rVV10 predicts that monoclinic C₄HP₅ (#14) (remark: without LO-TO splitting) has a highest Γ-point phonon frequency of 2234 cm^-1. WC predicts that cubic LaCuO₃ (#221) has a DOS near EF (about ±0.2 eV) of 0.225 states/eV per atom. DFT-PBEsol predicts that monoclinic Sr₂IrInO₆ (#12) has a DOS near EF (about ±0.2 eV) of 0.489 states/eV per atom, a spin polarisation in the vicinity of the Fermi level of -74.48 % and a largest on-site spin moment of 1.076 μ_B. AM05 predicts that tetragonal MnRu₃Ga₄ (#123) (lattice parameters set to MnFe₃Ga₄ values) has a DOS near EF (about ±0.2 eV) of 0.693 states/eV per atom, a spin polarisation in the vicinity of the Fermi level of -15.31 % and a largest on-site spin moment of 2.009 μ_B.